r2SCAN run on F7InLuY (#38) finished: average electron effective mass = 1.01 mₑ